Calculated properties

According to HSE06 ΔSCF on r²SCAN geometries, a pair made of O-site N and the H interstitial in alpha-aluminum oxide (charge 0, atom: O with 4 Al at 1.84 to 2.02 Å, 2.7 Å from the defect) (remark: such values missed their lab check) has a core-level O 1s binding-energy shift (relative to the perfect crystal) of -0.13 eV.
At the r²SCAN ΔSCF level, an O atom (neighbours In at 2.13 Å (which has 5 O), In at 2.14 Å (5 O), In at 2.21 Å (6 O), In at 2.24 Å (6 O); 3.0 Å from the defect) at interstitial H (charge -1; as H on metal; nearest metals In at 2.0 Å, In at 2.0 Å, Zn at 2.4 Å, Zn at 2.8 Å and In at 3.6 Å) in amorphous In-Ga-Zn oxide (In:Ga:Zn = 5:1:3) (remark: not checked against measurements; a learned potential made the glass; usually not the lowest form at this charge; without the cell's charged background, about 0.2 eV higher per unit of positive charge) shows a core-level O 1s binding-energy shift (relative to its element's mean in the defect-free film) of -0.01 eV.
At the r²SCAN ΔSCF level, an O atom (of a hydroxyl; neighbours In at 2.22 Å (which has 6 O), In at 2.24 Å (6 O), In at 2.65 Å (6 O); H at 0.974 Å; 0.97 Å from the defect) at interstitial H (charge -1; as a hydroxyl; nearest metals Zn at 2.6 Å, In at 2.7 Å, In at 2.8 Å, Zn at 2.9 Å and In at 3.1 Å) in a-InZnO (In:Zn = 2:1) (remark: a learned potential made the glass; it may ionize in a larger cell; metals trap two of the electrons, and in HSE06 such forms are almost never as stable as charge +1; without the cell's charged background, about 0.2 eV higher per unit of positive charge) shows a core-level O 1s binding-energy shift (relative to its element's mean in the defect-free film) of 1.33 eV.
According to HSE06 ΔSCF on r²SCAN geometries, an O atom (neighbours Zn at 1.99 Å (which has 4 O), In at 2.17 Å (5 O), In at 2.28 Å (6 O), In at 2.38 Å (6 O); 2.6 Å from the defect) at an O vacancy (charge +2; the missing O was bonded to 3 In; nearest metals In at 2.4 Å, In at 2.6 Å, In at 2.9 Å, In at 2.9 Å and Zn at 3.2 Å) in amorphous In-Ga-Zn oxide (In:Ga:Zn = 10:1:1) (remark: not checked against measurements; a learned potential made the glass; without the cell's charged background, about 0.2 eV higher per unit of positive charge) has a core-level O 1s binding-energy shift (relative to its element's mean in the defect-free film) of 0.44 eV.
At the r²SCAN ΔSCF level, the O atom (of those within 4 Å) whose 1s level changes most at an O vacancy (charge +2) in amorphous In-Ga-Zn oxide (In:Ga:Zn = 1:1:2) (remark: not checked against measurements; a learned potential made the glass; without the cell's charged background, about 0.2 eV higher per unit of positive charge; some sites aren't minima in HSE06; most sites include a lasting rearrangement of the glass) shows a core-level O 1s binding-energy shift (relative to its element's mean in the defect-free film, mean over 19 sites) of 0.26 eV, a core-level O 1s binding-energy shift (relative to its element's mean in the defect-free film, lowest of 19 sites) of -0.94 eV, a core-level O 1s binding-energy shift (relative to its element's mean in the defect-free film, highest of 19 sites) of 1.07 eV, a core-level O 1s binding-energy shift (relative to its element's mean in the defect-free film, mean over the 3 sites where it's bonded to 1 Ga and 3 Zn) of 0.88 eV and a core-level O 1s binding-energy shift (relative to its element's mean in the defect-free film, mean over the 5 sites where it's bonded to 1 In, 1 Ga and 2 Zn) of 0.30 eV.
According to LAK ΔSCF on r²SCAN geometries, an O atom (of a hydroxyl; neighbours Ga at 1.96 Å (which has 4 O), In at 2.28 Å (5 O), In at 2.35 Å (5 O); H at 0.972 Å; 0.97 Å from the defect) at interstitial H (charge +1; as a hydroxyl; nearest metals Ga at 2.4 Å, In at 2.7 Å, In at 2.7 Å, Ga at 2.9 Å and Ga at 3.1 Å) in a-In–Ga–Zn–O with cation ratio In:Ga:Zn = 4:1:1 (remark: a learned potential made the glass; without the cell's charged background, about 0.2 eV higher per unit of positive charge) has a core-level O 1s binding-energy shift (relative to its element's mean in the defect-free film) of 2.51 eV.
According to HSE06 ΔSCF on r²SCAN geometries, an O atom (neighbours Ga at 1.85 Å (which has 4 O), Zn at 1.89 Å (4 O), In at 2.05 Å (5 O); 3.82 Å from the defect) at an O vacancy (charge +2; the missing O was bonded to 1 In and 2 Ga; nearest metals Ga at 1.7 Å, Ga at 2.1 Å, In at 2.8 Å, Zn at 3.0 Å and Ga at 3.4 Å) in amorphous In-Ga-Zn oxide (In:Ga:Zn = 1:4:1) (remark: not checked against measurements; a learned potential made the glass; without the cell's charged background, about 0.2 eV higher per unit of positive charge) has a core-level O 1s binding-energy shift (relative to its element's mean in the defect-free film) of -0.68 eV.
At the r²SCAN ΔSCF level, an O atom (of a hydroxyl; neighbours In at 2.15 Å (which has 5 O), In at 2.22 Å (7 O); H at 0.980 Å; 0.98 Å from the defect) at interstitial H (charge -1; as a hydroxyl; nearest metals Zn at 2.4 Å, In at 2.7 Å, In at 2.8 Å, Ga at 2.9 Å and In at 3.1 Å) in a-In–Ga–Zn–O with cation ratio In:Ga:Zn = 2:2:1 (remark: a learned potential made the glass; metals trap two of the electrons, and in HSE06 such forms are almost never as stable as charge +1; without the cell's charged background, about 0.2 eV higher per unit of positive charge) shows a core-level O 1s binding-energy shift (relative to its element's mean in the defect-free film) of 0.48 eV.
According to LAK ΔSCF on r²SCAN geometries, an O atom (of a hydroxyl; neighbours Ga at 1.94 Å (which has 5 O), In at 2.22 Å (6 O), In at 2.53 Å (6 O); H at 0.999 Å; 1.0 Å from the defect) at interstitial H (charge -1; as a hydroxyl; nearest metals In at 2.5 Å, Ga at 2.6 Å, In at 2.8 Å, In at 2.8 Å and Zn at 2.9 Å) in low-density amorphous InGaZnO<sub>4</sub> (5.53 g/cm³) (remark: a learned potential made the glass; it may ionize in a larger cell; metals trap two of the electrons, and in HSE06 such forms are almost never as stable as charge +1; without the cell's charged background, about 0.2 eV higher per unit of positive charge) has a core-level O 1s binding-energy shift (relative to its element's mean in the defect-free film) of 1.60 eV.
At the r²SCAN ΔSCF on HSE06 geometries level, an O atom (bonded to 3 Sn at 1.98 to 2.05 Å; 0.9 Å into the rutile SnO2 from the interface) in a stack of amorphous SiO2 on rutile SnO2(101) (remark: atoms' shifts narrowly missed their lab check; one small model of the interface) shows a core-level O 1s binding-energy shift (relative to the mean line inside the rutile SnO2) of -0.09 eV.
At the HSE06 ΔSCF on r²SCAN geometries level, Ag on Zn's site next to interstitial H in wurtzite ZnO (P63mc) (charge 0, atom: O with 1 H at 0.98 Å and 3 Zn at 2.03 to 2.05 Å, 1.0 Å from the defect) (remark: such values missed their lab check) shows a core-level O 1s binding-energy shift (relative to the perfect crystal) of 1.85 eV.
At the PBEsol ΔSCF on HSE06 geometries level, an O atom (bonded to 2 Si at 1.57 Å with an angle of 174°; 6.0 Å into the amorphous SiO2 from the interface) in a stack of amorphous HfO<sub>2</sub> on an amorphous SiO<sub>2</sub> substrate (remark: atoms' shifts narrowly missed their lab check; one small model of the interface; includes this model's interface dipole) shows a core-level O 1s binding-energy shift (relative to the mean line inside the amorphous HfO2) of 1.57 eV, an initial-state part of the O 1s shift (relative to the mean line inside the amorphous HfO2) of -0.27 eV and a final-state (screening) part of the O 1s shift (relative to the mean line inside the amorphous HfO2) of 1.84 eV.
According to LAK ΔSCF on r²SCAN geometries, an O atom (neighbours Zn at 1.94 Å (which has 4 O), Zn at 2.10 Å (5 O), In at 2.13 Å (4 O), In at 2.18 Å (5 O); 2.85 Å from the defect) at interstitial H (charge -1; as H on metal; nearest metals In at 1.9 Å, Zn at 1.9 Å, Zn at 3.0 Å, In at 3.1 Å and In at 3.3 Å) in a-In–Ga–Zn–O with cation ratio In:Ga:Zn = 5:1:6 (remark: not checked against measurements; a learned potential made the glass; usually not the lowest form at this charge; without the cell's charged background, about 0.2 eV higher per unit of positive charge) has a core-level O 1s binding-energy shift (relative to its element's mean in the defect-free film) of -0.37 eV.
According to r²SCAN ΔSCF, Hf-site Al in monoclinic HZO (Pc) (polar orthorhombic phase, Hf and Zr in alternate (001) planes, charge -1, atom: O with 1 Al at 2.04 Å, 2 Zr at 2.10 to 2.26 Å and 1 Hf at 2.33 Å, 2.0 Å from the defect) (remark: such values missed their lab check) has a core-level O 1s binding-energy shift (relative to the same site in the perfect crystal) of -0.49 eV, a core-level O 1s binding-energy shift (relative to the mean over O's sites in the perfect crystal) of -0.26 eV, an initial-state part of the O 1s shift (relative to the same site in the perfect crystal) of -0.47 eV and a final-state (screening) part of the O 1s shift (relative to the same site in the perfect crystal) of -0.02 eV.
According to r²SCAN ΔSCF on r²SCAN+rVV10 geometries, an O atom (in OH; bonded to H, and to C of the surface) of reacted atomic O (turned into OH (with H from the slab, on C)) on 4H-SiC(000-1):H (one H on every first-layer C) (coverage 1.02 per nm²) (remark: not checked against measurements; other products may be lower) has a core-level O 1s binding-energy shift (relative to O bonded to 2 H in gaseous H2O) of -3.84 eV, an initial-state part of the O 1s shift (relative to O bonded to 2 H in gaseous H2O) of -0.45 eV and a final-state (screening) part of the O 1s shift (relative to O bonded to 2 H in gaseous H2O) of -3.39 eV.
According to HSE06 ΔSCF on r²SCAN geometries, an O atom (of a hydroxyl; neighbours Ga at 1.89 Å (which has 4 O), Ga at 1.94 Å (5 O); H at 0.998 Å; 1.0 Å from the defect) at an O vacancy holding two H (charge +2; as one H on metal and a hydroxyl; the missing O was bonded to 3 Ga; nearest metals Ga at 1.8 Å, Ga at 1.9 Å, Ga at 2.2 Å, Ga at 2.8 Å and Ga at 2.9 Å) in Ga<sub>2</sub>O<sub>3</sub> (amorphous) (remark: a learned potential made the glass; without the cell's charged background, about 0.2 eV higher per unit of positive charge) has a core-level O 1s binding-energy shift (relative to its element's mean in the defect-free film) of 1.14 eV.